Computed values

crystal & space group & system & theory & remark & result & observed \\
\hline
ZrSeTe & - & sheet, -1% biaxial strain in its plane & MS2 & - & density of states within about 0.2 eV of the Fermi energy 0.232 states/eV per atom; strain energy 2.549 meV/atom; mean in-plane 2D stress (positive = tensile) -0.601 N/m & - \\
rutile NiF$_2$ & P4$_2$/mnm & - & DFT (r2SCAN) & - & largest single-site spin moment (m$_{max}$) 1.736 μ_B & ordered moment 2 μB (rutile, for Ni) \\
Fe$_2$GaP & P2$_1$ & (001) in-plane biaxial strain of +4.5%, no out-of-plane cell relaxation & PET-OMat-S (machine-learned potential) & - & strain energy 41.40 meV/atom; mean in-plane stress σ$_∥$ (positive = tensile) 10.71 GPa & - \\
ordered Sn$_{0.125}$Si$_{0.875}$ & P$\bar{4}$3m & uniaxially strained by +1.5% along [110] & DFT (PBEsol) & without LO-TO splitting & ω$_{max}$(Γ) 471 1/cm & - \\
ordered Hf$_{0.5}$Zr$_{0.25}$Ti$_{0.25}$O$_2$ & Pmm2 & - & DFT (PBE) & - & V/N 11 Å³/atom & - \\
NbSSe & - & sheet & GFN1-xTB (tight binding) & - & density of states within about 0.2 eV of the Fermi energy 1.535 states/eV per atom; average in-plane Young's modulus Y$_{2D}$ 37.85 N/m & - \\
CrVCN & P4/mmm & - & DFT (PBEsol) & - & longitudinal acoustic velocity (polycrystalline average) 9.009 km/s; transverse wave speed c$_T$ in a polycrystalline solid 5.120 km/s; Debye temperature from elastic constants 833.8 K & - \\
O1-NiO2 & P-3m1 & -1.5% biaxial strain in the (0001) plane & PBE+D3(BJ) & doubtful & direction-averaged optical dielectric constant 12.30 & - \\
LiZnN & P-43m & - & DFT (r2SCAN) & doubtful: it includes the strain energy of another functional's geometry & ΔE vs. F$\bar{4}$3m order 65.79 meV/atom & - \\
TiSSe & - & nanosheet & DFT (r2SCAN) & - & density of states at the Fermi level 0.115 states/eV per atom & - \\
LuSiGeNbO$_8$ & I$\bar{4}$m2 & at a pressure of 4 GPa & HSE06+D3(BJ)-ATM & - & theoretical direct band gap 4.746 eV & - \\
hcp Co & - & (0001) in-plane biaxial strain of +2.4%, no out-of-plane cell relaxation & DFT (PBEsol) & without LO-TO splitting & ω$_{max}$(Γ) 244 1/cm & - \\